Calculated properties

Compound & Space group & Functional & Result \\
\hline
La2Cu3ZnGa4 & P-4m2 & r²SCAN & spectral width of the hyperbolic regime 0.00 eV; mean interband ε″ (800–2500 nm) 30 \\
CaAu8 & I4/mmm & r²SCAN & absorptive part of the interband relative permittivity at 3 eV 6.7; absorptive part of the interband relative permittivity at 5 eV 5.5 \\